{"compound": "rubidium palladium mercury chloride (Rb2PdHg2Cl8)", "space_group": "C2/m, no. 12", "system": "[010]–[001] shear strain: +0.75%", "method": "HSE06", "theoretical smallest valence-to-conduction band gap at the same k-point [eV]": 3.392}
{"compound": "Al2GeO5", "space_group": "Cmcm", "method": "B3LYP", "theoretical smallest valence-to-conduction band gap at the same k-point [eV]": 6.306}
{"compound": "scandium indium gallium nitride (ScIn3GaN5)", "space_group": "R3m, no. 160", "system": "biaxially strained by -2.25% in the (0001) plane, cell otherwise fixed", "method": "PET-MAD-S 1.6+D3(BJ) (machine-learned potential)", "E_strained − E_unstrained [meV per atom]": 16.46, "mean in-plane stress σ∥ (positive = tensile) [GPa]": -8.569}
{"compound": "barium copper arsenide (BaCuAs2)", "space_group": "Cmcm, no. 63", "system": "biaxially strained by -1.5% in the (001) plane, cell otherwise fixed", "method": "PBEsol", "theoretical electronic band gap [eV]": 0.0}
{"compound": "ScInW2O8", "space_group": "P-3m1", "system": "at 2 GPa", "method": "HSE06", "theoretical smallest valence-to-conduction band gap at the same k-point [eV]": 4.019}
{"compound": "CaYAgGa", "space_group": "F-43m", "method": "PET-MAD-S 1.6 (machine-learned potential)", "lowest q = 0 optical phonon frequency ν_opt (minus sign if imaginary) [1/cm]": 55.08}
{"compound": "MgNbCo2", "space_group": "P4/mmm", "method": "AM05", "net magnetic moment μ [Bohr magnetons per atom]": 0.1}
{"compound": "Zn7S2Se3Te2", "space_group": "R3m, no. 160", "method": "HSE06", "V/N [Å3/atom]": 24}